The reaction GeH3(g) + H* → GeH4(g) (abstraction by a radical) at a surface Si atom on H-covered Si(110) (1.25 nm² cell) was studied in HSE06-D3(BJ)//r²SCAN+rVV10 with a ωB97M-V cluster correction (remark: r2SCAN+rVV10 missed its lab check on barriers; no saddle was found), where its E_a,overall incl. desorption (largest energy increase from any state to a later one) equals 0.21 eV. Within r²SCAN+rVV10, the band of the rock of NH2 bonded to Si (the highest in wavenumber of 3 such; one mode per cell) at the reacting site after the step N-H* + Hf(NEtMe)4 → N-Hf(NEtMe)3* + HNEtMe on (0001) face of beta-Si3N4 carrying 6.0 NH2 sites and 6.0 NH sites per nm² (cell covering 1.5 square nanometres) (remark: the product may have lower forms) is found to have a fraction of the band's vibrational character from the assigned motion of 52 %. Within r2SCAN, an In atom (bonded to 6 O; 2.65 Å from the defect) at interstitial H (charge -1; as a hydroxyl; nearest metals In at 2.4 Å, In at 2.7 Å, In at 2.7 Å, In at 2.8 Å and In at 3.0 Å) in amorphous In-Ga mixed oxide with a molar In-to-Ga ratio of 1:2 (remark: not checked against measurements; a learned potential made the glass; it may ionize in a larger cell; metals trap two of the electrons, and in HSE06 such forms are almost never as stable as charge +1; includes a lasting rearrangement of the glass; without the cell's charged background, about 0.2 eV higher per unit of positive charge; with the core hole its sign may differ) is found to have an initial-state ΔBE(In 1s) vs. the In mean in the defect-free film of 0.37 eV and an initial-state In 1s core-level shift (CLS) from the same atom's binding energy in the pristine structure of 0.01 eV. Within RPBE on rescaled r²SCAN geometries, an unsupported 1.17-nm-thick nanosheet with (010) faces, made of NiSi (Pnma, No. 62) (7-layer slab at 300 K, current in the [100] direction) (remark: not checked against measurements) is found to have a ballistic conductance per unit width for a Fermi level shift of -0.2 eV of 8.86 G₀/nm, a ballistic conductance per unit width for a Fermi level shift of -0.1 eV of 9.21 G₀/nm, a ballistic conductance per unit width for a Fermi level shift of +0.1 eV of 9.20 G₀/nm and a ballistic conductance per unit width for a Fermi level shift of +0.2 eV of 8.76 G₀/nm.